formula	space group	theory	result
barium strontium cobalt fluoride (BaSr2CoF8)	P2/m, monoclinic	r2SCAN+U	distance to the convex hull 87 meV per atom; crystallographic density Dx 4.63 g cm⁻³
zinc lead arsenide (Zn2PbAs2)	P-3m1, trigonal	r2SCAN	principal component of the electric field gradient at the arsenic site 1.24 ×10²¹ V/m²; η of the EFG at As 0.00; absolute value of the nuclear quadrupole coupling constant of arsenic 9.32 MHz; position of the highest-frequency peak in the arsenic NQR spectrum 4.66 MHz
cesium cerium bismuth selenide (Cs3CeBi2Se6)	C2/m, monoclinic	r2SCAN+rVV10 shifted to the HSE06 gap	long-wavelength index of refraction 2.42; high-frequency relative permittivity 5.85; refractive index n (λ = 589 nm) 2.55; birefringence in the long-wavelength limit 0.143; Δn at 589 nm 0.180; direct absorption onset at α = 1 μm⁻¹ 4.20 eV
Ti-Cr-Co compound Ti3CrCo2	Cmmm, orthorhombic	r2SCAN	bulk elastic modulus 133 GPa
Sc-Ni-Pd-Cu compound Sc4Ni2PdCu	R-3m, rhombohedral	r2SCAN	volume per atom 17 A^3/atom
HgZn3(CO3)4	R32, rhombohedral	r2SCAN shifted to the HSE06 gap	direct absorption onset at α = 1 μm⁻¹ 4.64 eV; calculated absorption onset relative to the band gap 0.66 eV; direct absorption onset at α = 10 μm⁻¹ 4.96 eV; absorption coefficient at 589 nm from direct transitions 0.00 per μm; ideal solar cell efficiency for a 0.5 μm thick absorber with direct absorption only 0.0 %
nickel cobalt manganese sulfide (NiCoMnS3)	P2_1/m, monoclinic	r2SCAN+rVV10	bulk elastic modulus 34 GPa
calcium palladium gallium germanide (Ca2Pd4Ga3Ge)	P-4m2, tetragonal	r2SCAN	plasma frequency 4.65 eV; square root of the mean-square Fermi velocity 5.46 ×10⁵ m/s; ρ0 × λ 13.4 ×10⁻¹⁶ Ω m²; lowest Drude plasma frequency 3.78 eV; largest principal plasma frequency 5.02 eV; resistivity × MFP along the best axis 10.9 ×10⁻¹⁶ Ω m²
Mg2RuZn6	C2/m	r2SCAN	volume-specific absorption cross-section σ_abs/V of a small sphere in H₂O (400–700 nm) 13 μm²/μm³; volume-specific absorption cross-section σ_abs/V of a small sphere in H₂O (700–1350 nm) 4.1 μm²/μm³
Pd-Cu-Al compound Pd4Cu3Al	I4/mmm, tetragonal	r2SCAN	average QTAIM atomic volume of Pd 16.9 Å^3; average QTAIM atomic volume of Cu 11.0 Å^3; average QTAIM atomic volume of Al 6.0 Å^3
scandium hafnium nitride (Sc5HfN5)	C2/m, monoclinic	r2SCAN	density of states at the Fermi energy 0.28 per eV per atom
MoSb2Se	P21/c	r2SCAN	Re(ε) at 633 nm 19; imaginary part of the dielectric function at 633 nm 17